First-principles data

* gaseous NiH(dmap), name: (1-dimethylamino-2-propoxo)hydridonickel: r²SCAN-D4//ωB97X-D3(BJ) (remark: not checked against measurements; the ion is at best metastable) first adiabatic ionization energy 7.42 eV
* gaseous LaH(tBu), name: (tert-butyl)hydridolanthanum: ωB97M-V//ωB97X-D3(BJ) (remark: not checked against measurements) IP_ad (cation rearranges during geometry optimization) 4.74 eV